Computed values

Crystal & Theory & Remark & Result \\
\hline
interstitial hydrogen in amorphous indium gallium zinc oxide (In:Ga:Zn = 1:1:4) & HSE06 + transition-state theory with r2SCAN prefactors & a learned potential made the glass; the activation energy is too high, to judge by measurements & standard deviation over samples of the activation energy of the defect's diffusivity (charge +1, 100 to 400 °C) 0.13 eV \\
hydrogen interstitial in low-density a-InGaZnO₄ with a density of 4.75 g cm⁻³ & HSE06 (relaxed in HSE06) + transition-state theory with r2SCAN prefactors & a learned potential made the glass; the activation energy is too high, to judge by measurements & standard deviation over samples of the activation energy of the defect's diffusivity (charge +1, 100 to 400 °C) 0.23 eV \\
interstitial hydrogen in amorphous indium gallium zinc oxide (In:Ga:Zn = 1:3:2) & HSE06 (relaxed in HSE06) + transition-state theory with r2SCAN prefactors & a learned potential made the glass; the activation energy is too high, to judge by measurements & standard deviation over samples of the activation energy of the defect's diffusivity (charge +1, 100 to 400 °C) 0.21 eV \\
oxygen vacancy in amorphous gallium–zinc oxide (Ga:Zn atomic ratio 2:1) & HSE06 (relaxed in HSE06) + transition-state theory with r2SCAN prefactors & a learned potential made the glass; not checked against measurements & standard deviation over samples of the activation energy of the defect's diffusivity (charge +2, 100 to 400 °C) 0.29 eV \\